DFT-r2SCAN predicts that GaHfPd (#189) has an electronic density of states N(EF) with SO coupling of 0.25 per eV per atom.
r2SCAN+rVV10 predicts that CuMnSb2Se5 (Cmc21) has an electronic density of states N(EF) with SO coupling of 0.33 per eV per atom.
DFT-r2SCAN predicts that Cr5W (#65) has an electronic density of states N(EF) with SO coupling of 0.18 per eV per atom and a cohesive energy Ec including the spin-orbit interaction of 4.07 eV per atom.
DFT-r2SCAN predicts that IrO6Ra2Y (#225) has an electronic density of states N(EF) with SO coupling of 0.28 per eV per atom.
DFT-r2SCAN predicts that AgPt6Rh (#123) has an electronic density of states N(EF) with SO coupling of 0.99 per eV per atom.
DFT-r2SCAN predicts that Hf3Ir3Ti2 (#193) has an electronic density of states N(EF) with SO coupling of 0.96 per eV per atom and a cohesive energy Ec including the spin-orbit interaction of 6.73 eV per atom.
DFT-r2SCAN predicts that Mg4ZrPt15 (P4/mmm) has an electronic density of states N(EF) with SO coupling of 0.85 per eV per atom and a cohesive energy Ec including the spin-orbit interaction of 5.18 eV per atom.
DFT-r2SCAN gives BaGaGePt2 (#107) an electronic density of states N(EF) with SO coupling of 0.47 per eV per atom.
r2SCAN+rVV10 gives Te5TiTlU (#51) an electronic density of states N(EF) with SO coupling of 0.30 per eV per atom.
DFT-r2SCAN predicts that Pd5AuIn2 (Pbam) has an electronic density of states N(EF) with SO coupling of 0.35 per eV per atom.
DFT-r2SCAN gives Sc4Pt2CuZn (R-3m) an electronic density of states N(EF) with SO coupling of 0.55 per eV per atom and a cohesive energy Ec including the spin-orbit interaction of 4.82 eV per atom.
DFT-r2SCAN predicts that SiSn3Zr5 (#193) has an electronic density of states N(EF) with SO coupling of 0.52 per eV per atom.